DFT results

RuO2 (P42/mnm), interstitial He, most stable site, He next to 6 O and 2 Ru | r²SCAN (remark: run without spin, though r2SCAN would give the crystal moments) | shortest He-O distance: 1.89 Å | shortest He-Ru distance: 2.31 Å | distance of He from the nearest ideal O site: 1.63 Å
clean NiSi(010) surface (indexed in Pnma with b as the shortest axis), C atom (in CH3; bonded to 3 H, and to Si of the surface) of reacted Pt(MeCp)Me3 (split into C2H6Pt (on Ni and Si), C6H7 (on Ni and Si) and CH3 (on Si)), surface concentration Γ = 0.89 nm⁻² | r²SCAN ΔSCF on r²SCAN+rVV10 geometries (remark: not checked against measurements; the thin slab distorts; the surface is metastable, as it has a lower form; other products may be lower) | core-level C 1s binding-energy shift (relative to C bonded to 3 H and Pt in gaseous Pt(MeCp)Me3, after adding the adsorbate-free surface's work function): -0.94 eV | initial-state part of the C 1s shift (relative to C bonded to 3 H and Pt in gaseous Pt(MeCp)Me3, after adding the adsorbate-free surface's work function): 0.81 eV | final-state (screening) part of the C 1s shift (relative to C bonded to 3 H and Pt in gaseous Pt(MeCp)Me3, after adding the adsorbate-free surface's work function): -1.75 eV
α-Al2O3(0001), hydroxylated, 15.3 bridging OH groups/nm², reaction O-H* + O-TaCl4* → (O)2TaCl3* + HCl (later ligand exchange; following O-H* + TaCl5 → O-TaCl4* + HCl; the grafted Ta is bonded to one O and two OH of the surface), periodic surface cell, 1.37 nm² | ωB97M-V//r²SCAN+rVV10 (remark: r2SCAN+rVV10 missed its lab check on barriers; a higher saddle may lie on the way) | activation barrier: 0.76 eV | reverse barrier (from the adsorbed products): 0.31 eV | overall barrier (largest rise from any state to a later one, desorption included): 0.79 eV
the reaction Ru(acac)2(CO)2* + O* → Ru(acac)(CO)2* + CH3C(O)2CHC(CH3)O* on Ru(10-15), acac: acetylacetonate | harmonic transition-state theory on RPBE//rev-vdW-DF2 (remark: the barrier may be far too high, as the path may not begin at the reactant's lowest pose; DFT didn't follow the whole path) | log10 of the forward rate constant in s⁻¹ (200 °C, per site at unit coverages): -11.4 | log10 of the forward rate constant in s⁻¹ (300 °C, per site at unit coverages): -7.1 | log10 of the forward rate constant in s⁻¹ (400 °C, per site at unit coverages): -4.1
β-Si3N4(0001) with 6.0 NH2/nm² and 6.0 NH/nm², band of the Si-N stretch of NH2 bonded to Hf and Si (2 modes per cell) at the reacting site after the step N-HfCl(NH2)2* + NH3 → N-Hf(NH2)3* + HCl (earlier: HfCl4 binds at N-H and loses Cl as HCl, then NH3 replaces the grafted group's Cl with NH2, releasing HCl (twice)), supercell cross-section 1.5 nm² | r²SCAN+rVV10 (remark: the product may have lower forms) | mean length of the stretching bonds: 1.766 Å | Cartesian force constant between the bond's two atoms (along the bond): 15.8 eV/Å²
monoclinic hafnium dioxide (P2_1/c), complex formed by a silicon-on-hafnium substitution and a tungsten-on-hafnium substitution, charge 0, spin 1, about C1 symmetry, nucleus: Hf with 7 O at 2.07 to 2.30 Å, 3.33 Å from the atom with the most spin | HSE06 (remark: hardly checked against measurements for such a metal; the isotropic part lacks core polarization) | isotropic ¹⁷⁷Hf hyperfine coupling a: 13.4 MHz | axial ¹⁷⁷Hf hyperfine coupling b (A∥ = a + 2b): 0.45 MHz
aqueous SiF3-NHBH2 + OH⁻ reaction (Si–N cleavage, SiBN cluster model), with 3 extra explicit water molecules and 1 M etchant, via an associative route | ωB97M-V/SMD//B3LYP-D4 (remark: this method missed its lab check) | Gibbs energy of the reactant complex relative to the separated reactants (25 °C): 25.3 kJ/mol | Gibbs energy of the first transition state relative to the separated reactants (Si-O forms and H transfer, 25 °C): 35.2 kJ/mol | Gibbs energy of the intermediate relative to the separated reactants (adduct, 25 °C): -75.4 kJ/mol | Gibbs energy of the second transition state relative to the separated reactants (Si-N breaks and 2 H transfers, 25 °C): 23.4 kJ/mol | Gibbs energy of the product complex relative to the separated reactants (25 °C): -122.1 kJ/mol
H3PO4-assisted Si(NH2)(OH)2-NHSiH3 + H2O reaction (aqueous Si–N cleavage, silicon nitride cluster model), with 3 extra explicit water molecules and 1 M etchant, via an associative route | ωB97M-V/SMD//B3LYP-D4 (remark: this method missed its lab check; the change with temperature is unreliable; another of the molecules may react from a side branch more easily; ωB97M-V's Si-N barriers are far below those from measured etch rates) | Gibbs energy barrier at 80 °C (largest rise from the reactants or any minimum reached first): 29.9 kJ/mol | log10 of the Eyring rate per bond in s⁻¹ (80 °C, 1 mol/L of etchant): 8.4 | Gibbs energy barrier at 160 °C (largest rise from the reactants or any minimum reached first): 43.5 kJ/mol
reaction H2* → 2 H* on Ru/Si-terminated CsCl-type RuSi(110) precovered with 14.4 H per nm², cell cross-section 0.97 nm^2 | optB88-vdW//rev-vdW-DF2 (remark: the same calculation in rev-vdW-DF2 missed its lab check on clean surfaces' barriers; getting through the layer probably has a higher barrier) | activation barrier from the adsorbed reactant: 0.24 eV | reverse activation barrier from the separately adsorbed products: 0.08 eV | energy of the transition state relative to the gas-phase reactant: 0.16 eV
the reaction SiF2I2* → SiF2I* + I* on Si/Ti-terminated Ti5Si3(0001) | optB88-vdW//rev-vdW-DF2 (remark: the same calculation in rev-vdW-DF2 missed its lab check; the program warned about an electronic state; an adsorbate has partly split; it probably has a faster way to split) | activation barrier from the adsorbed reactant: 0.14 eV
BiSbTe3 (P2/m), O on Te's site, an ordered alloy, on the 2n site with 1 Sb + 2 Bi neighbours at a mean 3.04 Å, with the pure elements as reservoirs | r²SCAN+rVV10 with HSE06 band edges (remark: an unsure finite-size correction; a lower state may be missing; not checked against measurements) | formation energy with Fermi level in mid gap: -0.69 eV | most stable charge with Fermi level in mid gap: 0.00 e
3C-gallium(III) phosphide, complex formed by a vacancy on the gallium sublattice and hydrogen at an interstitial site, charge -2, C3v symmetry, local vibrational mode: the 3rd highest of 3, mostly of atoms other than the defect's H, in a phonon gap | HSE06 at r²SCAN's lattice (remark: its lab check passed, but had no case like this) | harmonic wavenumber (64-site cell, one k-point): 271 cm-1
diamond cubic Si (Fd-3m), Pt on Si's site next to Se on Si's site, charge +1, spin 1/2, about C1 symmetry, nucleus: Si with 4 Si at 2.35 to 2.36 Å, 5.97 Å from the atom with the most spin | DD-PBE0 on HSE06 geometries (remark: sensitive to the k-mesh; rough, as it's sensitive to the k-mesh; the isotropic part lacks core polarization) | isotropic ²⁹Si hyperfine coupling a: -22.5 MHz | axial ²⁹Si hyperfine coupling b (A∥ = a + 2b): -3.54 MHz
gas-phase silylation Cu(iPr-amd) + Si2Cl6 → Cu(SiCl3) + SiCl3N(C(CH3)(NCH(CH3)2))(CH(CH3)2), iPr-amd: N,N'-diisopropylacetamidinate | r²SCAN-D4//ωB97X-D3(BJ) (remark: not checked against measurements; the saddle lies below the separated products) | activation enthalpy at 298 K (from separated reactants, singlet path): -125.4 kJ/mol
a-In–Ga–Zn–O with cation ratio In:Ga:Zn = 1:3:6, O atom (bonded to 1 Ga and 2 Zn; to 1 Ga and 3 Zn without the defect; 3.13 Å from the defect) at interstitial H (charge +1; as a hydroxyl; nearest metals Zn at 2.3 Å, Zn at 2.4 Å, Zn at 2.5 Å, Zn at 2.6 Å and In at 2.8 Å) | r²SCAN (remark: such values missed their lab check; a learned potential made the glass; includes a lasting rearrangement of the glass; the sign means little, as η is near 1) | quadrupole coupling C_Q of ¹⁷O: 4.52 MHz | field-gradient asymmetry η: 0.95
clean (111) surface of iridium, band of the Mo-Cl stretch of Cl bonded to Mo (one mode per cell) at the reacting site after the step MoO2Cl2 → MoOCl2* + O*, supercell cross-section 1.0 nm² | PBEsol (remark: such values missed their lab check in r2SCAN+rVV10; the product may have lower forms) | harmonic wavenumber: 411 cm-1
wurtzite AlN (P63mc), Hf on Al's site next to a vacancy of Al, charge -1, spin 1/2, about C1 symmetry, nucleus: Al with 4 N at 1.87 to 1.89 Å, 1.89 Å from the atom with the most spin | HSE06 (remark: the isotropic part lacks core polarization) | isotropic ²⁷Al hyperfine coupling a: -25.8 MHz | axial ²⁷Al hyperfine coupling b (A∥ = a + 2b): 1.25 MHz
germanium vacancy close to the interface between SiO2 and Si0.5Ge0.5(001) strained to the Si lattice constant, 6.4 Å into Si0.5Ge0.5 from interface 1, local environment 2 Ge + 2 Si | HSE06 (remark: one site in one model; a nearby site is lower; a lower state of another sort isn't counted; the defect moves or rebonds away from this site; this method missed its lab check) | effective correlation energy U (charge -3): 0.25 eV
4H-carborundum, tantalum-on-silicon substitution, 4H polytype, charge -1, spin 1, on the quasi-cubic site of Si, about C3v symmetry, nucleus: Si with 4 C at 1.83 to 1.90 Å, 3.14 Å from the atom with the most spin, mean of 6 alike | HSE06 | net spin on the atom (in its Voronoi cell): 0.023 electrons | net s spin on the atom (in its PAW sphere): 0.006 electrons | net p spin on the atom (in its PAW sphere): 0.007 electrons | net d spin on the atom (in its PAW sphere): 0.001 electrons
interstitial H near the polar-face SiO2/4H-SiC interfaces, model 3, 0.1 Å into the amorphous SiO2 from interface 2, the C face, (000-1), of 4H-SiC against SiO2, bonded to 1 C at charge +1, bonded to 1 Si at charge -1 | r²SCAN (remark: one site in one model; its depth differs with its charge; the same calculation in HSE06 missed its lab check) | transition level above valence band of 4H-SiC (+1/-1): 1.83 eV
O vacancy near the amorphous La2O3/amorphous SiO2 interface, 2.4 Å from interface 1 in a-La2O3, coordinated by 3 La | HSE06 (remark: one site in one model; this method missed its lab check) | isotropic La-139 hyperfine coupling of the atom with the most spin (charge state +1): 237.9 MHz
the transition state for diffusion of Cl into the Si-terminated IrSi(011) surface, axes b < a < c, 1.3 Cl atoms/nm², between its most stable site on the surface and that up to 2.15 Å deep | rev-vdW-DF2 (remark: a whole plane shifted sideways, so it may depend on the slab's size; the saddle leads to a state with a displaced host atom) | vibrational frequency of Cl in the fixed host (lower of two modes across the path): 167 cm⁻¹ | vibrational frequency of Cl in the fixed host (higher of two modes across the path): 336 cm⁻¹
ferroelectric Pca2_1 ZrO2(001) film sandwiched between Mo(110) electrodes under short-circuit conditions, 8 cation planes thick, bcc Mo strained to fit the film, abrupt single-domain model, polarization counted from cubic fluorite, with 1/2 O added and 1/2 H added for each outermost cation at its top interface, polarized away from the top interface | LDA on r²SCAN+rVV10 geometries (remark: the same calculation in HSE06 missed its lab check) | electron barrier (interface that the polarization points away from): 0.98 eV | electron barrier (interface that the polarization points toward): 1.11 eV | hole barrier (interface that the polarization points away from): 2.82 eV | hole barrier (interface that the polarization points toward): 2.69 eV
Rh(CH2CHCH2)(CO)2 adsorbed on Si-terminated MnP-type RhSi(011) (axes b < a < c) precovered with 3.8 N(CH3)2 per nm², cell cross-section 1.58 nm^2 | rev-vdW-DF2 (remark: this method missed its lab check on clean surfaces) | adsorption energy (negative if bound): -2.14 eV | change in adsorption energy from the clean surface (positive if weaker): 0.68 eV
zincite (zinc(II) oxide), complex formed by a silver-on-zinc substitution and a nitrogen-on-oxygen substitution, charge 0, spin 1, about C1 symmetry, nucleus: N with 3 Zn at 1.97 to 2.08 Å and 1 Ag at 2.02 Å, part of the defect and with the most spin | PBEsol on HSE06 geometries (remark: the ground state is unsure) | isotropic ¹⁴N hyperfine coupling a: 11.3 MHz | axial ¹⁴N hyperfine coupling b (A∥ = a + 2b): -9.37 MHz | quadrupole coupling eQVzz/h of ¹⁴N: -3.24 MHz | net spin on the atom (in its Voronoi cell): 0.774 electrons
amorphous In-Ga-Zn oxide (In:Ga:Zn = 3:2:1), O atom (neighbours In at 2.16 Å (which has 6 O), In at 2.16 Å (5 O), In at 2.18 Å (5 O), In at 2.24 Å (6 O)), defect-free, quenched sample 7, 1 eV broadening, energy scale calibrated to ZnO's measured peak | r²SCAN with half a core hole (remark: not checked against measurements; a learned potential made the glass) | peak cross-section of the O K-edge absorption (1st of 3 peaks): 1.13 Mb | peak cross-section of the O K-edge absorption (2nd of 3 peaks): 1.20 Mb | peak cross-section of the O K-edge absorption (3rd of 3 peaks): 1.26 Mb
gas-phase dissociative electron attachment e⁻ + SeCl(NEt2) → SeCl⁻ + NEt2 | PBE0-D3(BJ)//ωB97X-D3(BJ) (remark: not checked against measurements) | thermochemical threshold energy at 0 K: -0.08 eV
a-In–Ga–Zn–O with cation ratio In:Ga:Zn = 10:1:1, Zn atom (bonded to 5 O at 2.02 to 2.27 Å), quenched structure 6, no defects | LAK on r²SCAN geometries (remark: such values missed their lab check; a learned potential made the glass) | quadrupole coupling C_Q of ⁶⁷Zn: 17.2 MHz
an O vacancy near the interface of SiO2 on Si(001) (model 3), 5.7 Å into the amorphous SiO2 from interface 1, total charge 0, reaction: Si-Si + a free H atom → Si• + H-Si, or a bridge of H | r²SCAN+rVV10 (remark: one path at one site in one model; the start is hardly a minimum; not checked against measurements) | energy of the initial state relative to the neutral site alone and a free H atom: -0.16 eV
wolfram (W) (Pm-3n), Fe_i diffusion | r²SCAN | Bader charge of Fe (at the transition state): -0.65 e | magnetic moment of Fe (at the transition state): 0.76 μB | relaxation volume (at the transition state): 15.1 Å³ | shortest Fe-W distance (at the transition state): 2.06 Å
Au at the symmetric Σ7 [-111] tilt grain boundary on the (321) plane in bcc Mo, most stable site, solute coverage of 1 atom per 0.93 nm² | r²SCAN | shortest Au-Mo distance from the solute: 2.60 Å | Bader charge of the Au solute: -1.26 e | Voronoi volume of the Au solute: 16.1 Å³
a-In–Ga–Zn–O with cation ratio In:Ga:Zn = 2:3:1, O atom (bonded to 1 In and 2 Ga; to 2 In and 2 Ga without the defect; 3.60 Å from the defect) at interstitial H (charge -1; as H on metal; nearest metals In at 1.8 Å, Ga at 1.9 Å, In at 2.5 Å, Zn at 2.6 Å and In at 3.2 Å) | r²SCAN (remark: not checked against measurements; a learned potential made the glass; usually not the lowest form at this charge; without the cell's charged background, about 0.2 eV higher per unit of positive charge; with the core hole its sign may differ) | initial-state O 1s binding-energy shift (relative to its element's mean in the defect-free film): -0.45 eV | initial-state O 1s binding-energy shift (relative to the same atom without the defect): 0.13 eV